hybrid DFT (HSE06) predicts that cubic perovskite barium germanate (relaxed from Pm-3m) has a theoretical band gap of 0.86 eV. GFN1-xTB (tight binding) predicts that 21R-silicon carbide (-0.75% uniaxial deformation along [0001]) has a theoretical band gap of 2.15 eV. When unstrained SiC (21R, R3m) is measured, the band gap is 2.86 eV (4.2 K, indirect, exciton gap (exciton binding energy not added)). DFT (PBE) gives Y3InN4 in #221 a volume of 14.5 Å³ per atom. DFT (PBEsol) gives MnFeCo6 in #123 (-0.8% isotropic strain within the (110) plane) (remark: doubtful) a volume of 10.3 Å³ per atom. DFT (PBE) predicts that HfZr2O6 in #5 (+2.4% uniaxial deformation along [100]) has an electron effective mass of 0.64 electron masses. WC gives B27 titanium monosilicide a density of states within about 0.4 eV of the Fermi level of 0.400 states/eV per atom. DFT-LDA gives WVS2Se2 in #164 (cell parameters taken from WMoS2Se2) a density of states within about 0.4 eV of the Fermi level of 0.331 states/eV per atom, a spin polarisation near the Fermi level of -6.66 % and a largest spin moment on one atom of 0.676 μB. MACE-MPA-0 (machine-learned potential) gives Mg2HgZn2O5 in #160 a lowest optical phonon at the zone centre (negative if imaginary) of 23.63 cm⁻¹.